Computed values

r²SCAN+rVV10 predicts that ErHCl in R-3m has a Bader volume averaged over Er sites of 16.0 Å³, a Bader volume averaged over H sites of 8.4 Å³ and a Bader volume averaged over Cl sites of 28.2 Å³.
r²SCAN predicts that HfMoSi in Pnma has a Bader volume averaged over Hf sites of 14.0 Å³, a Bader volume averaged over Mo sites of 17.5 Å³ and a Bader volume averaged over Si sites of 17.9 Å³.
r²SCAN gives Sr2Pd4Ge3Si in P-4m2 a Bader volume averaged over Sr sites of 17.9 Å³, a Bader volume averaged over Pd sites of 21.3 Å³, a Bader volume averaged over Ge sites of 18.8 Å³ and a Bader volume averaged over Si sites of 17.1 Å³.
r²SCAN gives MnCo5Ga2 in I4/mmm a Bader volume averaged over Mn sites of 10.3 Å³, a Bader volume averaged over Co sites of 11.8 Å³ and a Bader volume averaged over Ga sites of 11.9 Å³.
r²SCAN+rVV10 predicts that C16H11Cl2CuN3O2 in P-1 has a Bader volume averaged over Cu sites of 11.0 Å³, a Bader volume averaged over C sites of 9.7 Å³, a Bader volume averaged over O sites of 16.7 Å³, a Bader volume averaged over N sites of 11.4 Å³, a Bader volume averaged over H sites of 6.0 Å³ and a Bader volume averaged over Cl sites of 31.3 Å³.
r²SCAN gives Fe19GaN5 in P4/m a Bader volume averaged over Fe sites of 11.4 Å³, a Bader volume averaged over Ga sites of 14.5 Å³ and a Bader volume averaged over N sites of 8.3 Å³.
r²SCAN gives Pt2CuIn in P4/mmm a Bader volume averaged over Pt sites of 18.6 Å³, a Bader volume averaged over Cu sites of 11.2 Å³ and a Bader volume averaged over In sites of 13.3 Å³.
r²SCAN gives NaEuAs2O7 in C2 a Bader volume averaged over Na sites of 9.3 Å³, a Bader volume averaged over Eu sites of 15.6 Å³, a Bader volume averaged over As sites of 7.8 Å³ and a Bader volume averaged over O sites of 17.6 Å³.
r²SCAN predicts that Tl2SrO4 in Pnma has a Bader volume averaged over Tl sites of 15.9 Å³, a Bader volume averaged over Sr sites of 16.0 Å³ and a Bader volume averaged over O sites of 13.5 Å³.
r²SCAN+rVV10 gives Na2Al2Se3S in C2 a Bader volume averaged over Na sites of 10.4 Å³, a Bader volume averaged over Al sites of 5.9 Å³, a Bader volume averaged over Se sites of 42.4 Å³ and a Bader volume averaged over S sites of 37.6 Å³.
r²SCAN predicts that Ra2SrReO6 in R-3 has a Bader volume averaged over Ra sites of 26.8 Å³, a Bader volume averaged over Sr sites of 15.2 Å³, a Bader volume averaged over Re sites of 9.2 Å³ and a Bader volume averaged over O sites of 14.1 Å³.
r²SCAN+U gives Ba2NdMoO6 in C2/m a Bader volume averaged over Ba sites of 23.4 Å³, a Bader volume averaged over Nd sites of 15.9 Å³, a Bader volume averaged over Mo sites of 9.3 Å³ and a Bader volume averaged over O sites of 14.1 Å³.